Crystal & Space group & System & Functional & Remark & E$_{surf}$ [J/m^2] & experiment \\
\hline
beta-antimony tetroxide & C2/c & (001)-oriented surface, 9.1 Å thick & r2SCAN & - & 1.77 & - \\
wurtzite gallium phosphide & - & (10$\bar{1}$0)-oriented surface, 6.7 Å thick & PBE & - & 0.62 & GaP (zinc-blende, F-43m): surface energy 1.9 J/m² ((110) face) \\
MgCdZn$_{2}$O$_{4}$ & Cm & (010)-oriented surface, 6.6 Å thick & MACE-MPA-0 (machine-learned potential) & - & 0.85 & - \\
PtNiGeSi & P2$_{1}$/m & (010)-oriented surface, 7.0 Å thick & PBE & doubtful: it includes the strain energy of another functional's geometry & 1.49 & - \\
NaLaTe$_{2}$ & R$\bar{3}$m & (10$\bar{1}$0)-oriented surface, 5.3 Å thick & PBEsol & - & 0.52 & - \\
TiCu$_{2}$Al & P4mm & (110)-oriented surface, 10.3 Å thick & EAM (force field) & - & 1.35 & - \\
MnSeO3 & Pnma & (100) surface, 6.0 Å film & PET-OMat-S (machine-learned potential) & not the ground state & 0.46 & - \\
HfZrVN$_{3}$ & P3m1 & (11$\bar{2}$0)-oriented surface, 7.9 Å thick & PET-OMat-S (machine-learned potential) & - & 2.23 & - \\